With RPBE//rev-vdW-DF2, we obtain for the reaction MoH2Cp2(g) + 4 Si2Cl6(g) → MoSi2(s) + 6 SiCl4(g) + 14/3 C2H2(g) + 2/3 CH4(g) (remark: this method missed its lab check, putting depositions too far uphill) a ΔEel for the reaction of 6.20 eV, a reaction Gibbs energy at 200 °C with all gaseous species at partial pressures of 1 bar of 1.34 eV, a reaction Gibbs energy at 300 °C with all gaseous species at partial pressures of 1 bar of 0.42 eV and a reaction Gibbs energy at 400 °C with all gaseous species at partial pressures of 1 bar of -0.50 eV.
With HSE06+D3(BJ), we obtain for S on O's site near the interface of amorphous HfO2 on monolayer MoS2 (6.0 Å into the amorphous HfO2 from interface 1, at a site bonded to 3 Hf) (remark: one site in one model) a net spin polarization N↑ − N↓ in charge state 0 of 0.00 μ_B, a shortest bond length of the S atom, to Hf, charge state 0 of 2.439 Å and a q_IAO(S), charge state 0 of -0.41 e.
With DD-PBE0 on r2SCAN+rVV10 geometries, we obtain for Ruddlesden-Popper Sr5Ti4O13 with 1 Pb for Sr in 2 formula units (stress-free, space group P1) (remark: not checked against measurements) a theoretical bandgap of 2.7 eV.
With PBE0-D3(BJ)//ωB97X-D3(BJ), we obtain for the product complex of the gas-phase silylation Ni(EtCp)2 + SiH4 → Ni(EtCp)(SiH3) + EtCpH (triplet; EtCpH: 1-ethylcyclopentadiene) (remark: not checked against measurements) an enthalpy relative to the separated reactants at 298 K of 84.7 kJ mol⁻¹.
With ωB97M-V/SMD//B3LYP-D4 with no outer waters, we obtain for the aqueous [TiOF(OH)3]²⁻/[TiF(OH)4]²⁻ couple with H⁺ uptake (remark: this method missed its lab check; the method's mean absolute error on like measurements is 0.49 V) an E°_red (vs. SHE) of -0.62 V.
With hybrid DFT (HSE06), we obtain for a complex of the indium vacancy and a tin-for-indium substitution in indium gallium zinc oxide [No. 10] (Ga and Zn ordered in rows, charge -1, spin 1/2, on the In site with 6 O at a mean 2.19 Å and the In site with 6 O at a mean 2.19 Å, about C1 symmetry, nucleus: In with 6 O at 2.11 to 2.27 Å, 3.98 Å from the atom with the most spin) a CQ(¹¹⁵In) of -143 MHz, an electric field gradient asymmetry parameter of 0.83 and an integrated spin magnetization in the atom's Voronoi volume of 0.000 electrons.
Calculations on the reaction HCOOH* → HCO* + OH* on Ru(0001) precovered with 2.9 tmm per nm² (1.02 nm² cell, tmm: trimethylenemethane) with harmonic transition-state theory on optB88-vdW//rev-vdW-DF2 (remark: the same calculation in rev-vdW-DF2 missed its lab check on clean surfaces' barriers; any barrier to entering the layer is left out) yield a decadic logarithm of the reactive sticking coefficient at 300 °C in the absence of blocking by the layer of -1.9.
With DFT (r2SCAN), we obtain for a complex of interstitial oxygen and a scandium-for-silicon substitution in 4H-carborundum (ground-state structure at each charge state q) (remark: the spin is unsure; not checked against measurements) a transition level ε(+1/0) measured from the VBM of 0.08 eV, a pressure dependence of the (+1/0) level above EV, d(ET − EV)/dP of 5 meV/GPa and a pressure coefficient of the energy separation from the (+1/0) level up to the CBM of -3 meV/GPa.
With r2SCAN+rVV10, we obtain for the reaction Zn(CH3)* + F* + CH4(g) → Zn(CH3)2* + HF(g) at a top Zn atom (originally bonded to 5 F) on ZnF2(101) (1.32 nm² cell) (remark: not checked against measurements; a state may be metastable) a reaction energy ΔE for taking up the ligand of 2.22 eV.
Calculations on a surface Hf atom (bonded to 6 O, and to N of the adsorbate; 1.5 Å below the adsorbate-free surface's top heavy atom; one of 2 alike) beside intact adsorbed SiH2(NEt2)2 on monoclinic HfO2(-111) hydroxylated to 2.3 bridged and 2.3 terminal OH groups/nm² (adsorbed at an areal density of 0.57/nm²) with r2SCAN ΔSCF on r2SCAN+rVV10 geometries (remark: its lab check passed, but had no case like this; its calibration, in a metal, may not carry over; less sure for a transition metal in a compound) yield a Hf 4f7/2 core ionization energy (relative to the vacuum level of the surface with no adsorbate, calibrated using one experimental peak) of 21.35 eV.
With PBEsol on HSE06 geometries, we obtain for a complex of a sulfur-for-oxygen substitution and a sodium-for-zinc substitution in wurtzite zinc(II) oxide [No. 186] (charge 0, spin 1/2, about C3v symmetry, nucleus: Zn with 4 O at 1.94 to 2.01 Å, 5.04 Å from the atom with the most spin, mean of 3 alike) (remark: this charge is never the stable one; not a gapped ground state in this method; the isotropic part lacks core polarization) an isotropic hyperfine coupling constant of ⁶⁷Zn of -3.19 MHz and a b(⁶⁷Zn) (hyperfine convention A∥ = a + 2b) of 0.80 MHz.
Calculations on crystalline germanium (Fd-3m) with 6.8×10²⁰ cm⁻³ of vanadium impurities occupying 1.56% of the lattice sites (regularly spaced neutral dopants, constrained to the pristine r2SCAN cell, no SO coupling, CBM assigned to the L point) with HSE06 on r2SCAN geometries (remark: this method missed its lab check) yield a doping-induced increase in optical bandgap of 0.589 eV, a m*_opt (holes) of 0.354 m_0 and a Drude plasma frequency of 1.63 eV.
Calculations on substitutional C on an O site with added H near the amorphous HfO2/amorphous InGaZn4O7 interface (depth in a-HfO2 = 0.2 Å, relative to interface 1) with DFT (r2SCAN) (remark: one site in one model; includes a wider rearrangement of the stack; an unsure charge correction; its depth differs with its charge; the passivant doesn't stay bonded at the defect; not checked against measurements) yield an Eb (positive if bound) vs. interstitial H 5.8 Å into amorphous InGaZn4O7, EF at the valence band maximum of amorphous InGaZn4O7 of -0.11 eV, an EB, positive when bound, relative to interstitial H 5.8 Å deep in amorphous InGaZn4O7, EF at the centre of the amorphous InGaZn4O7 gap of -0.11 eV and a hydrogen binding energy with respect to interstitial H 5.8 Å into amorphous InGaZn4O7 (positive = bound), Fermi level at the conduction-band minimum of amorphous InGaZn4O7 of 0.09 eV.
With rev-vdW-DF2, we obtain for a NH3 adsorbate on Si-terminated NbSi2(10-12) bearing 5.9 N atoms nm⁻² (in-plane cell area 1.53 nm²) (remark: the surface itself rearranges; the layer rearranges into a lower form than its reference; an adsorbed state may be short-lived) a d(N_ads–Si_surf), shortest of 1.99 Å and a d_N–H of the adsorbed species of 1.03 Å.
Calculations on the etch step F2(g) → F (on the site's own Si and its neighbour Si) + F (on the site's own Si), with the surface's Si-Si parted (the first reaction of F2 near the Si-Si back bond of (*Si)(*SiF)SiF2; once the site has reacted with 1 F2) on Si(110) surface with each topmost Si atom bonded to one F atom (simulation cell of 1.25 nm²) with r2SCAN+rVV10 yield an out-of-plane dipole change per cell at the transition state (relative to the surface before reaction, positive outwards) of -0.04 e Å, a Hirshfeld charge on the reacting Si atom at the transition state of 0.30 e and a Δμ⊥ per cell (initial surface → adsorbed products, outward positive) of -0.08 e Å.
With LAK ΔSCF on r2SCAN geometries, we obtain for a Hf atom (bonded to 6 O at 1.99 to 2.63 Å; bonded to the added O; 2.5 Å into the monoclinic HfO2(010) from the electrode's outer plane) at interstitial O (1.5 Å outside the electrode's outer plane) in a stack of Mo(110)/monoclinic HfO2(010)/Mo(110) stack (remark: atoms' shifts narrowly missed their lab check; one small model of the interface; a final state screened by an electron from the metal, up to 1 eV under the poorly screened one; the oxide's binding energies are probably too high) an EB^F(Hf 4f, solid) − EB^V(Hf 4f, HfF4 gas) of -8.67 eV.
Calculations on AlH(CH3)2 adsorbed on Al-terminated θ-CuAl2(001) precovered with 2.2 dmap per nm² (1.83 nm² cell, dmap: 1-dimethylamino-2-propoxide) with optB88-vdW//rev-vdW-DF2 (remark: the same calculation in rev-vdW-DF2 missed its lab check on clean surfaces; the layer rearranges into a higher form than its reference, and a lower one may exist; the clean surface's cell may differ in width; it binds differently on the clean surface) yield a coverage-induced change in adsorption energy from the clean surface (positive if weaker) of 0.05 eV.
With PBEsol on r2SCAN geometries, we obtain for silver impurity atoms dissolved in hafnium diboride [No. 191] (element-rich limits at μi = μi(pure element) or where a vacancy formation energy reaches zero, other compounds neglected) (remark: the same calculation in r2SCAN missed its lab check; may not be converged with the cell's size; this route is in doubt) a Q (V_Hf mechanism, equilibrium, Hf-rich, from the most stable site) of 12.10 eV and a Q (V_Hf mechanism, equilibrium, B-rich, from the most stable site) of 7.09 eV.
Calculations on the gas-phase oxidative addition CuCp + SiH2Cl2 → CuH(SiHCl2)Cp with ωB97X-D3(BJ) yield a transition-state entropy at 298 K and 1 bar (relative to the separated reactants, triplet path) of -126.6 J/(mol K) and a zero-point contribution to the transition-state enthalpy (relative to the separated reactants, triplet path) of -5.8 kJ/mol.
Calculations on the aqueous cleavage of the Si-Si bond of SiH(SiH3)F-SiH3 (a cluster model of silicon) by OH⁻ with N(CH3)4⁺ (3 further explicit waters, etchant at 1 mol/L, its parts already together, associative path) with PBE0-D3(BJ)/SMD//B3LYP-D4 (remark: this method missed its lab check) yield a G(reactant complex) − G(separated reactants) at 25 °C of 30.5 kJ mol⁻¹, a G(adduct intermediate) − G(separated reactants) at 25 °C of -17.5 kJ mol⁻¹, a G_rel(TS2) for Si-Si scission and H transfer (T = 25 °C, isolated reactants = 0) of 13.3 kJ mol⁻¹ and a relative free energy of the product complex (PC) at 25 °C, with the sum of the isolated reactants set to zero of -98.8 kJ mol⁻¹.
Calculations on substitutional osmium in copper [No. 225] with optB86b-vdW on r2SCAN geometries (remark: not checked against measurements) yield a solution energy of Os relative to bulk Os of 1.54 eV.
Calculations on SiHCl3 adsorbed on Si-terminated C54-TiSi2(111) precovered with 13.2 F per nm² (1.36 nm² cell) with rev-vdW-DF2 (remark: this method missed its lab check on clean surfaces; the surface itself rearranges; the layer rearranges into a lower form than its reference; a pose with a barely broken bond is lower; an adsorbed state may be short-lived; the search may have missed a lower arrangement of the layer; may include a further rebuilding of the surface; the layer is metastable) yield a coverage-induced change in adsorption energy from the clean surface (positive if weaker) of -0.01 eV.
With transition-state theory with Eckart tunneling on ωB97M-V//ωB97X-D3(BJ), we obtain for gas-phase ligand exchange between Al(CH3)2Cl and SiH(CH3)3 to form AlH(CH3)2 and SiCl(CH3)3 (remark: not checked against measurements) a log10 k at 100 °C (high-pressure limit, k in cm³ molecule⁻¹ s⁻¹) of -25.1, a log10 k at 200 °C (high-pressure limit, k in cm³ molecule⁻¹ s⁻¹) of -23.0, a log10 k at 300 °C (high-pressure limit, k in cm³ molecule⁻¹ s⁻¹) of -21.7 and a log10 k at 400 °C (high-pressure limit, k in cm³ molecule⁻¹ s⁻¹) of -20.7.
With B3LYP-D4/C-PCM with no outer waters, we obtain for the monoanion [Mg(C3H2O4)(OH)(H2O)3]⁻ in water solution (octahedral, singlet, ligand bound by 2 carboxyl O; ligand, in any protonation state: malonate) an internuclear distance between the most positively charged H and the O bonded to it of 0.970 Å, a zero-point vibrational energy (ZPVE) of 364.3 kJ mol⁻¹ and a ligancy of Mg of 6.
With RPBE on rescaled r2SCAN geometries, we obtain for one additional H atom incorporated in an amorphous Ru37Ta37N26 matrix (single cell, highest saddle of the easiest percolating path, neighbours Ru 1.68, Ru 1.69, Ta 1.89 Å, no ZPE) (remark: not checked against measurements; for H in metallic glasses such barriers are mostly above the measured ones; a learned potential made the glass) an overall activation barrier per atom for permeation from H2 in the gas phase of 0.63 eV and a diffusion energy barrier of 0.79 eV.
With r2SCAN+rVV10//rev-vdW-DF2, we obtain for the reaction ZrBr4* + AlI3* → AlBrI3* + ZrBr3* on Al-terminated D023-ZrAl3(110) (remark: this method puts whole depositions too far uphill) a ΔrE for separately adsorbed species of 1.61 eV.
With PBEsol on r2SCAN geometries, we obtain for an Ru atom dissolved interstitially in amorphous As2Se3 (defect charge +4, EF at mid-gap, mean over cells (lowest-energy site in each)) (remark: not checked against measurements; a learned potential made the glass; the guest binds to a flaw of the glass in some cells) a solution energy referenced to bulk Ru of 2.17 eV and an incorporation energy relative to an isolated Ru atom of -5.60 eV.
Calculations on a rhodium-for-hafnium substitution in ordered Hf0.5Zr0.5O2 [No. 7] (polar orthorhombic phase, Hf and Zr in alternate (001) planes, charge +1, spin 1, about C1 symmetry, nucleus: O with 1 Rh at 1.96 Å and 2 Zr at 2.06 to 2.21 Å, 1.96 Å from the atom with the most spin) with r2SCAN on HSE06 geometries yield a ¹⁷O quadrupolar coupling constant CQ of -7.10 MHz and an integrated spin magnetization in the atom's Voronoi volume of 0.047 electrons.
With DFT (r2SCAN), we obtain for an extra Ru atom in amorphous CaMgSi2O6 (charge +4, mean over cells' lowest sites) (remark: this method missed its lab check; a learned potential made the glass) a nearest-neighbour distance from Ru of 1.93 Å.
With r2SCAN+rVV10, we obtain for a lone Ta adatom at a step of Al(100) whose edge runs along a close-packed row (remark: this method missed its lab check on barriers; the adatom is metastable, as it's lower once it enters or rearranges the surface; it may sink or react before it hops) a diffusion barrier for hopping along the lower step edge of 0.369 eV, a step-edge crossing barrier for a downward hop, referenced to the adatom at the upper edge of 2.077 eV and an Eex for descent of the step (from the upper edge) of 0.023 eV.
Calculations on Ru45W30C25 in the amorphous state (formed by rapid cooling of the melt) with DFT (PBEsol) (remark: some light atoms bonded to each other; a learned potential made the glass) yield a typical nearest-neighbor distance rNN among C atoms of 2.96 Å, a typical separation between each C atom and its closest W atom of 2.10 Å, a typical separation between each C atom and its closest Ru atom of 2.04 Å, a typical nearest-neighbor distance rNN among W atoms of 2.78 Å, a typical separation between each W atom and its closest Ru atom of 2.58 Å and a typical nearest-neighbor distance rNN among Ru atoms of 2.61 Å.
Calculations on CdCl2 stacked on ZrSe2 in parallel orientation, AbC CaB registry (stacking notation starts at the bottom, capitals mark anions, common in-plane lattice imposed on the layers) with HSE06-D3(BJ) on r2SCAN+rVV10 geometries (remark: not checked against measurements) yield a potential step ΔV (upper minus lower vacuum) of 71.4 mV.